Calculated properties

- amorphous indium-gallium oxide (2:1 In:Ga), O atom (bonded to 2 In and 1 Ga; 2.63 Å from the defect) at an O vacancy holding one H (charge -1; as H on metal; the missing O was bonded to 4 In; nearest metals In at 2.0 Å, In at 2.2 Å, In at 2.4 Å, In at 2.6 Å and Ga at 3.4 Å): LAK on r2SCAN geometries (remark: such values missed their lab check; a learned potential made the glass; it may ionize in a larger cell; metals trap two of the electrons, and in HSE06 such forms are almost never as stable as charge +1; includes a lasting rearrangement of the glass) NQCC C_Q for ¹⁷O 4.30 MHz
- non-crystalline In–Ga–Zn oxide with [In]:[Ga]:[Zn] = 5:1:3, O atom (of a hydroxyl; neighbours Zn at 2.04 Å (which has 4 O), Zn at 2.04 Å (4 O), In at 2.26 Å (6 O); H at 0.978 Å; 0.98 Å from the defect) at interstitial H (charge -1; as a hydroxyl; nearest metals Zn at 2.6 Å, In at 2.6 Å, Ga at 2.6 Å, Zn at 2.6 Å and Ga at 2.7 Å): HSE06 on r2SCAN geometries (remark: such values missed their lab check; a learned potential made the glass; it may ionize in a larger cell; metals trap two of the electrons, and in HSE06 such forms are almost never as stable as charge +1; includes a lasting rearrangement of the glass) NQCC C_Q for ¹⁷O -5.63 MHz, quadrupolar asymmetry parameter η<sub>Q</sub> 0.50
- a-InGaZnO<sub>4</sub> model prepared by cooling at 3 K/ps, O atom (bonded to 3 In and 1 Ga; 3.40 Å from the defect) at an O vacancy with one H 2.9 Å away (charge -1; as H on metal; the missing O was bonded to 3 In; the metals nearest to the vacant site are In at 1.9 Å, In at 1.9 Å, In at 2.0 Å, Zn at 2.9 Å and Ga at 3.5 Å): LAK on r2SCAN geometries (remark: such values missed their lab check; a learned potential made the glass; metals trap two of the electrons, and in HSE06 such forms are almost never as stable as charge +1; includes a lasting rearrangement of the glass) NQCC C_Q for ¹⁷O -2.36 MHz
- amorphous indium-zinc oxide (1:5 In:Zn), O atom (bonded to 1 In and 3 Zn; 3.35 Å from the defect) at an O vacancy holding one H (charge -1; as H on metal; the missing O was bonded to 2 In and 1 Zn; nearest metals In at 1.7 Å, Zn at 1.8 Å, In at 2.6 Å, Zn at 2.8 Å and In at 3.0 Å): HSE06 on r2SCAN geometries (remark: such values missed their lab check; a learned potential made the glass; it may ionize in a larger cell; metals trap two of the electrons, and in HSE06 such forms are almost never as stable as charge +1) NQCC C_Q for ¹⁷O -2.75 MHz
- amorphous gallium-zinc oxide (2:1 Ga:Zn), O atom (bonded to 3 Ga; to 2 Ga without the defect; 2.96 Å from the defect) at an O vacancy holding two H (charge +2; as one H on metal and a hydroxyl; the missing O was bonded to 2 Ga and 1 Zn; nearest metals Zn at 1.7 Å, Ga at 1.8 Å, Ga at 3.1 Å, Ga at 3.3 Å and Ga at 3.3 Å): HSE06 on r2SCAN geometries (remark: such values missed their lab check; a learned potential made the glass; includes a lasting rearrangement of the glass) NQCC C_Q for ¹⁷O 5.58 MHz
- non-crystalline In–Ga–Zn oxide with [In]:[Ga]:[Zn] = 2:3:1, O atom (bonded to 1 In, 1 Ga and 1 Zn; 2.86 Å from the defect) at an O vacancy holding one H (charge -1; as H on metal; the missing O was bonded to 2 In, 1 Ga and 1 Zn; nearest metals In at 2.1 Å, Zn at 2.1 Å, Ga at 2.3 Å, In at 2.9 Å and Ga at 3.4 Å): r²SCAN (remark: such values missed their lab check; a learned potential made the glass; it may ionize in a larger cell; metals trap two of the electrons, and in HSE06 such forms are almost never as stable as charge +1) NQCC C_Q for ¹⁷O 4.12 MHz, quadrupolar asymmetry parameter η<sub>Q</sub> 0.46
- non-crystalline In–Ga–Zn oxide with [In]:[Ga]:[Zn] = 3:1:1, O atom (bonded to 1 In, 1 Ga and 1 Zn at 1.82 to 2.17 Å), defect-free, quenched sample 6: HSE06 on r2SCAN geometries (remark: such values missed their lab check; a learned potential made the glass) NQCC C_Q for ¹⁷O 4.93 MHz
- amorphous In-Ga oxide (In:Ga = 1:1), O atom (bonded to 2 In and 1 Ga; 3.85 Å from the defect) at an O vacancy (charge +2; the missing O was bonded to 2 In and 2 Ga; nearest metals Ga at 2.0 Å, Ga at 2.1 Å, In at 2.4 Å, In at 2.5 Å and Ga at 3.2 Å): LAK on r2SCAN geometries (remark: such values missed their lab check; a learned potential made the glass) NQCC C_Q for ¹⁷O 4.45 MHz
- amorphous indium-gallium oxide (1:2 In:Ga), O atom (bonded to 1 In and 2 Ga; 3.60 Å from the defect) at interstitial H (charge -1; as H on metal; nearest metals Ga at 1.6 Å, Ga at 1.8 Å, Ga at 2.9 Å, Ga at 3.1 Å and In at 3.2 Å): LAK on r2SCAN geometries (remark: such values missed their lab check; a learned potential made the glass; usually not the lowest form at this charge; includes a lasting rearrangement of the glass) NQCC C_Q for ¹⁷O 4.93 MHz
- amorphous gallium-zinc oxide (1:5 Ga:Zn), O atom (bonded to 4 Zn; 3.57 Å from the defect) at an O vacancy (charge 0; the missing O was bonded to 5 Zn; nearest metals Zn at 1.9 Å, Zn at 2.0 Å, Zn at 2.1 Å, Zn at 2.4 Å and Zn at 2.6 Å): LAK on r2SCAN geometries (remark: such values missed their lab check; a learned potential made the glass) NQCC C_Q for ¹⁷O 2.88 MHz
- amorphous gallium-zinc oxide (1:1 Ga:Zn), O atom (bonded to 1 Ga and 3 Zn; 3.76 Å from the defect) at interstitial H (charge -1; as H on metal; nearest metals Zn at 1.7 Å, Zn at 1.7 Å, Ga at 3.1 Å, Ga at 3.2 Å and Ga at 3.4 Å): HSE06 on r2SCAN geometries (remark: such values missed their lab check; a learned potential made the glass; usually not the lowest form at this charge) NQCC C_Q for ¹⁷O -2.66 MHz
- non-crystalline In–Ga–Zn oxide with [In]:[Ga]:[Zn] = 2:1:3, O atom (bonded to 2 In and 2 Ga; 3.65 Å from the defect) at interstitial H (charge -1; as a hydroxyl; nearest metals Zn at 2.3 Å, In at 2.5 Å, Zn at 2.6 Å, In at 2.8 Å and In at 2.8 Å): LAK on r2SCAN geometries (remark: such values missed their lab check; a learned potential made the glass; it may ionize in a larger cell; metals trap two of the electrons, and in HSE06 such forms are almost never as stable as charge +1) NQCC C_Q for ¹⁷O 2.43 MHz
- amorphous indium-zinc oxide (2:1 In:Zn), O atom (bonded to 3 In and 1 Zn; 3.26 Å from the defect) at interstitial H (charge +1; as a hydroxyl; nearest metals Zn at 2.4 Å, In at 2.8 Å, In at 2.8 Å, In at 2.9 Å and In at 3.2 Å): LAK on r2SCAN geometries (remark: such values missed their lab check; a learned potential made the glass) NQCC C_Q for ¹⁷O -3.03 MHz
- amorphous In-Ga-Zn oxide (In:Ga:Zn = 5:1:6), O atom (bonded to 2 In and 1 Ga; 3.90 Å from the defect) at interstitial H (charge -1; as H on metal; nearest metals In at 1.8 Å, Ga at 2.2 Å, Zn at 2.6 Å, Zn at 2.7 Å and Ga at 2.9 Å): r²SCAN (remark: such values missed their lab check; a learned potential made the glass; usually not the lowest form at this charge) NQCC C_Q for ¹⁷O 5.06 MHz, quadrupolar asymmetry parameter η<sub>Q</sub> 0.35
- amorphous indium-zinc oxide (1:3 In:Zn), O atom (bonded to 4 Zn; 3.47 Å from the defect) at an O vacancy (charge +2; the missing O was bonded to 4 Zn; nearest metals Zn at 1.8 Å, Zn at 1.9 Å, Zn at 2.0 Å, Zn at 2.1 Å and Zn at 3.0 Å): HSE06 on r2SCAN geometries (remark: such values missed their lab check; a learned potential made the glass) NQCC C_Q for ¹⁷O 2.83 MHz
- amorphous In-Ga oxide (In:Ga = 1:5), O atom (bonded to 2 In and 1 Ga; 2.46 Å from the defect) at interstitial H (charge -1; as a hydroxyl; nearest metals Ga at 2.4 Å, In at 2.6 Å, Ga at 2.7 Å, Ga at 2.9 Å and Ga at 2.9 Å): LAK on r2SCAN geometries (remark: such values missed their lab check; a learned potential made the glass; metals trap two of the electrons, and in HSE06 such forms are almost never as stable as charge +1) NQCC C_Q for ¹⁷O 4.69 MHz